We ran r2SCAN on FeCo$_3$ (space group P4/mmm, tetragonal) (on the lattice of FeRu3) and found that its density of states within about 0.4 eV of the Fermi level is 1.046 states/eV per atom, its spin polarisation near the Fermi level is -36.42 % and its largest spin moment on one atom is 3.144 μB. We ran PBEsol on SrVS$_3$ (space group Cmc2$_1$, orthorhombic) and found that its volume is 20 Å³/atom. When La2STeH2 (space group P-3m1) (+3% uniaxial strain along [1-100]) is calculated with HSE06, the volume is 20 Å³/atom. When Cr$_3$W$_6$Re$_2$ (space group C2/m, monoclinic) is calculated with OFR2 (remark: doubtful: it includes the strain energy of another functional's geometry), the energy of formation is 0.1 eV/atom.